Compound	Space group	Case	Functional	Remark	Near-Fermi-level density of states (DOS, window half-width ≈ 0.2 eV) [states/eV per atom]
rhombohedral GeSiCSn	No. 160	-	DFT-r2SCAN	-	0.023
W2Si3Ge	Amm2	(010) surface, 6.9 Å film	DFT-PBEsol	doubtful	0.647
CuSe	Pmmn	sheet, 2 layers	r2SCAN+rVV10	-	0.403
CuAl3	R-3m	(11-20) surface, 8.5 Å film	DFT-PBEsol	-	0.324